Simulation summary

r²SCAN+rVV10 gives SnHgTlKTe4 in No. 23 a V/N of 32.9 Å3/atom. r2SCAN gives Cu7BiO12 in No. 204 a V/N of 9.6 Å3/atom.